Computed values

Calculations on Ag4I4PbS (space group P3m1) with DFT (r2SCAN) yield a heat of formation of -0.36 eV/atom.
Calculations on H6HfNaRe (space group F-43m) with r2SCAN+rVV10 yield a total magnetic moment per atom of 0.00 μB/atom.
With hybrid DFT (HSE06), we obtain for Si2As6O7 (space group R-3) a calculated minimum direct energy gap of 3.34 eV.
Calculations on InS2Sc (space group R-3m) with r2SCAN+rVV10 yield a heat of formation of -1.51 eV/atom.
Calculations on BaGaSbO (space group R3m) with DFT (r2SCAN) yield an effective hole mass m_h* along the direction of largest mass of 6.66 m_0, a vertical energy spacing from the valence band edge to the next band below of 0.00 eV, a closest approach in energy of the next band to the lowest conduction band in the vicinity of the CBM of 2.33 eV, a minimum VB1–VB2 splitting over states near the VBM of 0.00 eV, an energy separation between the CBM and the opposite-spin conduction band edge of 0.00 eV and an absolute VBM offset between spin channels of 0.00 eV.
Calculations on GePdS (space group P213) with r2SCAN+rVV10 yield a total magnetic moment per atom of 0.00 μB/atom.
With HSE06+D3, we obtain for AsBiO3 (space group P21/c) an ε_inf of 4.54, a min. optical phonon freq. (Γ point) of 36 cm⁻¹, a top of the phonon spectrum at Γ with the LO–TO correction applied of 801 cm⁻¹ and an in-plane birefringence of 0.071.
With r2SCAN, averaged at 300 K, we obtain for BiLiTe2 (space group P-3m1) a mean hole effective mass m_h* of 0.47 m_0.
With DFT (r2SCAN), we obtain for Ca4Ga3Si5 (space group P-6m2) a ρ of 3.34 g/cc, an E_hull (compound itself excluded from the hull) of 24 meV/atom and an electronic DOS g(E_F) of 0.35 per eV per atom.
With isotropic Eliashberg theory in PBEsol, we obtain for Ag2Ba (space group P6/mmm) a superconducting T_c within the isotropic approximation to Eliashberg theory of 0.0 K.
With Boltzmann equation in PET-MAD, on a structure that the potential relaxed and DFT didn't, we obtain for FePTe (space group P21/c) (temperature: 300) an isotropic average of the lattice thermal conductivity κ_l at 300 K from MLP-based BTE calculations of 17.93 W/mK, a MLIP-BTE lattice thermal conductivity κ_L in the best-conducting direction at 300 K of 19.76 W/mK, a lattice contribution to the thermal conductivity at 300 K, minimized over direction (Boltzmann equation, ML interatomic potential) of 15.25 W/mK, a MLIP-based Boltzmann-transport lattice thermal conductivity anisotropy (highest/lowest direction) at 300 K of 1.30, a direction-averaged LTC in the isotopically pure limit at 300 K (MLP-based phonon BTE) of 18.60 W/mK and a MLIP-predicted mean relative line width of the phonon modes at 300 K from the Peierls-Boltzmann equation of 0.4 %.
Calculations on LaAgO2 (space group P3m1) with DFT (r2SCAN) yield a total magnetic moment per atom of 0.00 μB/atom.
Calculations on SnGe2S3 (space group P3m1) with DFT (r2SCAN) yield a low-frequency dielectric constant of 10.0.
With DFT (r2SCAN), we obtain for In2PtRuSn2 (space group R-3m) a mean atomic volume of 21.6 A^3/atom.
With a learned potential, Reuss's bound at 300 K, on a structure that the potential relaxed and DFT didn't, we obtain for Pd7Ag4Ge6 (space group Im-3m) a bulk modulus in the Reuss approximation at 300 K computed with a machine-learned force field of 132.8 GPa.
Calculations on RbGeCl3 (space group P21/m) with r2SCAN+rVV10 yield a heat of formation of -1.56 eV/atom.
With DFT (r2SCAN), we obtain for Ba2Mn2SbAsF2 (space group Pmma) a site magnetic moment (max.) of 4.06 Bohr magnetons, a spontaneous magnetization of 0.00 T and an energy gain of the FM state over the most stable alternative spin configuration of -369 meV per magnetic atom.
With DFT (r2SCAN), we obtain for CeReN3 (space group Pm-3m) a ρ of 10.15 g/cc, a cohesive energy E_c of 6.08 eV/atom and an electronic DOS g(E_F) of 0.623 per eV per atom.
Calculations on BeNbRu2 (space group Fm-3m) with isotropic Eliashberg theory in PBEsol yield a superconducting T_c within the isotropic approximation to Eliashberg theory of 0.3 K.
Calculations on N2ThZn (space group Cmc21) with r2SCAN+rVV10 yield a ρ of 8.23 g/cc, an E_hull (compound itself excluded from the hull) of 15 meV/atom and a cohesive energy E_c of 5.55 eV/atom.
With r2SCAN+rVV10, we obtain for NO2PrTi (space group P212121) (remark: 4f levels left out) a calculated energy gap of 1.89 eV.
Calculations on Hg2AlF5·2H2O (space group I4cm) with r2SCAN+rVV10 yield a mean atomic volume of 11.0 A^3/atom.
With DFT (r2SCAN), we obtain for Si3TiY (space group P63/mmc) a mean atomic volume of 18.1 A^3/atom.
Calculations on K2Si2O5 (space group Fdd2) with r2SCAN+rVV10 yield a ρ of 2.51 g/cc and a cohesive energy E_c of 5.60 eV/atom. Experimentally, K2Si2O5 (phase not stated) has a density of 2.456 g/cm³ (298 K).